Simulation summary

1. AgMg2AlSe4 (I-42m): hybrid DFT (HSE06) calculated minimum vertical gap between the valence and conduction bands 2.95 eV, calculated band gap with SOC 2.88 eV
2. K$_2$AlOHF$_5$ (P2, #3): hybrid DFT (HSE06) calculated minimum vertical gap between the valence and conduction bands 7.27 eV
3. monocalcium aluminate (CaAl$_2$O$_4$) (P2$_1$/c, #14): hybrid DFT (HSE06) calculated minimum vertical gap between the valence and conduction bands 6.30 eV
4. lithium vanadium disulfide (LiVS$_2$) (P31m, #157): hybrid DFT (HSE06) calculated minimum vertical gap between the valence and conduction bands 1.29 eV
5. BiSbSe3 (R3m): hybrid DFT (HSE06) calculated minimum vertical gap between the valence and conduction bands 0.59 eV
6. Ba$_5$O$_3$Se$_2$ (Immm, #71): r2SCAN+rVV10 calculated minimum vertical gap between the valence and conduction bands 2.06 eV
7. MgBe3S4 (I-42m): hybrid DFT (HSE06) calculated minimum vertical gap between the valence and conduction bands 4.08 eV
8. RuAl$_2$ (I4/mmm, #139): hybrid DFT (HSE06) calculated minimum vertical gap between the valence and conduction bands 1.18 eV
9. VWO$_4$ (P$\bar{4}$2$_1$m, #113): r2SCAN+U calculated minimum vertical gap between the valence and conduction bands 1.06 eV
10. Be$_3$PdTe$_4$ (P$\bar{4}$m2, #115): hybrid DFT (HSE06) calculated minimum vertical gap between the valence and conduction bands 1.79 eV
11. CoAu$_2$AlO$_4$ (R$\bar{3}$m, #166): hybrid DFT (HSE06) calculated minimum vertical gap between the valence and conduction bands 2.40 eV, calculated band gap with SOC 1.57 eV
12. As$_2$Se$_2$S (P2$_1$, #4): hybrid DFT (HSE06) calculated minimum vertical gap between the valence and conduction bands 1.84 eV, calculated band gap with SOC 1.82 eV [observed: As2Se2S (amorphous): optical gap = 1.94 eV]
13. KCa3GaAl2Ge3O14 (P1): hybrid DFT (HSE06) calculated minimum vertical gap between the valence and conduction bands 5.36 eV
14. Ta$_2$O$_3$Cl$_3$ (P4/mmm, #123): hybrid DFT (HSE06) calculated minimum vertical gap between the valence and conduction bands 1.85 eV, mass density 3.55 g/cc, formation energy with respect to competing phases 4 meV per atom
15. CuHg2GaTe4 (I-4): hybrid DFT (HSE06) calculated minimum vertical gap between the valence and conduction bands 0.61 eV
16. GaAlGe$_4$As$_2$ (R3m, #160): hybrid DFT (HSE06) calculated minimum vertical gap between the valence and conduction bands 1.00 eV
17. Li2Ba3Zr(PO4)4 (P-1): hybrid DFT (HSE06) calculated minimum vertical gap between the valence and conduction bands 5.47 eV
18. Ra$_2$ZrSi$_2$O$_8$ (P$\bar{3}$, #147): hybrid DFT (HSE06) calculated minimum vertical gap between the valence and conduction bands 5.74 eV, calculated band gap with SOC 5.52 eV
19. Zn$_2$Ge$_5$N$_8$ (Cmc2$_1$, #36): hybrid DFT (HSE06) calculated minimum vertical gap between the valence and conduction bands 2.98 eV, calculated band gap with SOC 2.97 eV
20. Ho$_3$O$_3$(AsO$_4$) (C2/m, #12): hybrid DFT (HSE06) (remark: 4f levels left out) calculated minimum vertical gap between the valence and conduction bands 5.60 eV
21. orthorhombic gallium(III) selenide (Imm2, #44): hybrid DFT (HSE06) calculated minimum vertical gap between the valence and conduction bands 1.58 eV, calculated band gap with SOC 1.48 eV [observed: Ga2Se3 (phase not stated): band gap = 2.0 eV; Ga2Se3 (α, sphalerite, F-43m): smallest direct gap = 2.1 eV]
22. Mg3TeO6 (Ia-3): hybrid DFT (HSE06) calculated minimum vertical gap between the valence and conduction bands 4.19 eV
23. MgCdS$_2$ (P3m1, #156): hybrid DFT (HSE06) calculated minimum vertical gap between the valence and conduction bands 2.91 eV
24. GeSi2O6 (C2/c): hybrid DFT (HSE06) calculated minimum vertical gap between the valence and conduction bands 6.85 eV